transition-state theory on optB88-vdW//r2SCAN+rVV10 run on bare Mo(110) slab, reaction MoO2(acac)2 → C10H13MoO6* + H* (by C-H scission; MoO2(acac)2 = bis(acetylacetonato)dioxomolybdenum) at a full inhibitor layer of bis(dimethylamino)dimethylsilane (bound by SiMe2(NMe2)2 → SiC6H17N2* + ½ H2; 2.0 per nm²), 10 Pa gas pressure, 1.54 nm² cell (remark: not checked against measurements; the inhibitors move aside, over an unknown barrier; with estimated vibrations) finished: log10 of the reaction probability per surface collision at 250 °C = -4.8
transition-state theory on rev-vdW-DF2//r2SCAN+rVV10 run on amorphous Ta2O5 film surface with an areal OH density of 4.7/nm², reaction O-H* + Hf(OiPr)4 → O-Hf(OiPr)3* + iPrOH (Hf(OiPr)4 = tetraisopropoxohafnium), 10 Pa gas pressure, 1.27 nm² cell (remark: this method missed its lab check on sticking probabilities; an upper limit; no saddle was found; one patch of a glass that a learned potential made; the path is probably at a poor site; the slab has a lower form) finished: log10 of the reaction probability per surface collision at 250 °C = 0.0
transition-state theory with Eckart tunneling on ωB97M-V//ωB97X-D3(BJ) run on silylation channel of the gas-phase WF6 + SiH2Cl2 reaction leading to W(SiHCl2)F5 + HF (remark: not checked against measurements) finished: common logarithm of the limiting high-pressure reaction probability per collision at 100 °C = -34.5, common logarithm of the limiting high-pressure reaction probability per collision at 200 °C = -28.2, common logarithm of the limiting high-pressure reaction probability per collision at 300 °C = -24.1, common logarithm of the limiting high-pressure reaction probability per collision at 400 °C = -21.2
transition-state theory on optB88-vdW//r2SCAN+rVV10 run on bare W(110) slab, reaction EtSH → SEt* + H* (by S-H scission; EtSH = ethanethiol), 10 Pa gas pressure, 1.13 nm² cell (remark: r2SCAN+rVV10 missed its lab check on sticking probabilities; an upper limit; no saddle was found) finished: log10 of the reaction probability per surface collision at 250 °C = 0.0
transition-state theory with Eckart tunneling on ωB97M-V//ωB97X-D3(BJ) run on the gas-phase reaction CoCp(CO)2 + Si(NH2)4 → Co(NHSi(NH2)3)(CO)2 + CpH, second reactant: a molecular model of an amino group; surface modeled: silicon nitride (remark: not checked against measurements; another of the model's groups binds in the highest saddle, which may lie too low; needs a change of spin, so may be far slower) finished: triplet-channel log_10(reaction probability per collision) at 100 °C and p → ∞ = -22.1, triplet-channel log_10(reaction probability per collision) at 200 °C and p → ∞ = -18.5, triplet-channel log_10(reaction probability per collision) at 300 °C and p → ∞ = -16.1, triplet-channel log_10(reaction probability per collision) at 400 °C and p → ∞ = -14.4
transition-state theory on optB88-vdW//r2SCAN+rVV10 run on amorphous SiO2 film surface with an areal OH density of 4.1/nm², reaction [C4H9O3P]H* + Hf(OtBu)4 → [C4H9O3P]Hf(OtBu)3* + tBuOH (Hf(OtBu)4 = tetrakis(tert-butoxo)hafnium) at a full inhibitor layer of butylphosphonic acid (bound by BuPO3H2 + OH* → PC4H10O3* + H2O; 3.4 per nm²), 10 Pa gas pressure, 1.45 nm² cell (remark: not checked against measurements; from a constrained structure, not a true saddle; one patch of a glass that a learned potential made; the slab has a lower form; the top may be a constrained point on the way into the layer; with estimated vibrations) finished: log10 of the reaction probability per surface collision at 250 °C = -4.0
transition-state theory with Eckart tunneling on ωB97M-V//ωB97X-D3(BJ) run on gas-phase abstraction Cu(iPr-amd) + CH3 → Cu(CH3CH(CH2)NC(CH3)NCH(CH3)CH3) + CH4, iPr-amd: N,N'-diisopropylacetamidinate (remark: not checked against measurements; the pair may be trapped as a complex) finished: common logarithm of the limiting high-pressure reaction probability per collision at 100 °C = -9.5, common logarithm of the limiting high-pressure reaction probability per collision at 200 °C = -8.8, common logarithm of the limiting high-pressure reaction probability per collision at 300 °C = -8.2, common logarithm of the limiting high-pressure reaction probability per collision at 400 °C = -7.7
transition-state theory with Eckart tunneling on ωB97M-V//ωB97X-D3(BJ) run on the gas-phase silylation RhH(CO)4 + Si2H6 → Rh(SiH3)(CO)4 + SiH4 (remark: not checked against measurements) finished: common logarithm of the limiting high-pressure reaction probability per collision at 100 °C = -35.5, common logarithm of the limiting high-pressure reaction probability per collision at 200 °C = -29.1, common logarithm of the limiting high-pressure reaction probability per collision at 300 °C = -24.9, common logarithm of the limiting high-pressure reaction probability per collision at 400 °C = -22.0
transition-state theory with Eckart tunneling on ωB97M-V//ωB97X-D3(BJ) run on gas-phase oxidative addition Rh(hfac)(CO) + NH3 → RhH(hfac)(NH2)(CO), hfac: hexafluoroacetylacetonate (remark: this method missed its lab check on rates; may be far slower at low pressure; the pair may be trapped as a complex) finished: common logarithm of the limiting high-pressure reaction probability per collision at 100 °C = -5.3, common logarithm of the limiting high-pressure reaction probability per collision at 200 °C = -5.3, common logarithm of the limiting high-pressure reaction probability per collision at 300 °C = -5.2, common logarithm of the limiting high-pressure reaction probability per collision at 400 °C = -5.2
transition-state theory on rev-vdW-DF2//r2SCAN+rVV10 run on TiN(100) (clean surface), reaction [C4H7O]* + MoCl5 → Cl* + [C4H7O]MoCl4* at a full inhibitor layer of butanal (bound by butanal → C4H7O* + ½ H2; 5.6 per nm²), 10 Pa gas pressure, 1.78 nm² cell (remark: not checked against measurements; each molecule is taken to wait as the bound ion; from a constrained structure, not a true saddle; the top may be a constrained point on the way into the layer; with estimated vibrations) finished: log10 of the reaction probability per surface collision at 400 °C = -10.4
transition-state theory with Eckart tunneling on ωB97M-V//ωB97X-D3(BJ) run on ligand redistribution GeCl4(g) + Al(C2H5)3(g) → GeCl3CH2CH3(g) + Al(C2H5)2Cl(g) (remark: not checked against measurements) finished: common logarithm of the limiting high-pressure reaction probability per collision at 100 °C = -12.8, common logarithm of the limiting high-pressure reaction probability per collision at 200 °C = -11.4, common logarithm of the limiting high-pressure reaction probability per collision at 300 °C = -10.5, common logarithm of the limiting high-pressure reaction probability per collision at 400 °C = -9.9
transition-state theory with Eckart tunneling on ωB97M-V//ωB97X-D3(BJ) run on formation of WO(OH)Cl2I from WO2Cl2 and HI via gas-phase addition (remark: not checked against measurements; part of the path wasn't followed, so the barrier may be higher; may be far slower at low pressure) finished: common logarithm of the limiting high-pressure reaction probability per collision at 100 °C = -10.8, common logarithm of the limiting high-pressure reaction probability per collision at 200 °C = -9.5, common logarithm of the limiting high-pressure reaction probability per collision at 300 °C = -8.5, common logarithm of the limiting high-pressure reaction probability per collision at 400 °C = -7.9